Computed values

gas-phase dissociative ionization e⁻ + CF3C≡CF → CF3CC⁺ (rearranged) + F + 2 e⁻, parent molecule: tetrafluoropropyne by r2SCAN-D4//ωB97X-D3(BJ) → thermochemical threshold energy at 0 K 15.70 eV
gas-phase dissociative ionization e⁻ + ZnMe2(NHMe2) → ZnMe2⁺ + HNMe2 + 2 e⁻ by ωB97M-V//ωB97X-D3(BJ) (remark: not checked against measurements) → thermochemical threshold energy at 0 K 9.42 eV
the gas-phase ion-pair formation e⁻ + CH2Br2 → CH2Br⁺ + Br⁻ + e⁻ by CCSD(T)//ωB97X-D3(BJ) (remark: not checked against measurements) → thermochemical threshold energy at 0 K 8.01 eV
gas-phase dissociative ionization e⁻ + SiEt3 → SiEt2⁺ + C2H5 + 2 e⁻ by ωB97M-V//ωB97X-D3(BJ) (remark: not checked against measurements) → thermochemical threshold energy at 0 K 9.93 eV
gas-phase dissociative electron attachment e⁻ + tBu-amd → CH3CNC(CH3)3 + NtBu⁻, parent molecule: the neutral radical of the N,N'-di-tert-butylacetamidinato ligand by PBE0-D3(BJ)//ωB97X-D3(BJ) (remark: not checked against measurements) → thermochemical threshold energy at 0 K 2.90 eV
NO3⁻ formation by electron attachment to gas-phase HNO3 with loss of a neutral hydrogen atom, parent molecule: nitric acid by PBE0-D3(BJ)//ωB97X-D3(BJ) (remark: not checked against measurements) → thermochemical threshold energy at 0 K 0.37 eV
gas-phase dissociative ionization e⁻ + SH(NMe2) → S(NMe2)⁺ + H + 2 e⁻ by PBE0-D3(BJ)//ωB97X-D3(BJ) (remark: not checked against measurements) → thermochemical threshold energy at 0 K 10.62 eV
the gas-phase dissociative electron attachment e⁻ + NbO2F → NbOF⁻ + O by CCSD(T)//ωB97X-D3(BJ) (remark: not checked against measurements; some of this molecule's thresholds have a large triples correction; a ground state's spin is unsure) → thermochemical threshold energy at 0 K 5.45 eV